Computed values

According to DFT-r2SCAN, triplite LiCuSO₄F has a formation energy of -1.70 eV atom⁻¹.
At the DFT-r2SCAN level, Ga₁₂Co₆Ca [R3̄m] shows a formation energy of -0.14 eV atom⁻¹.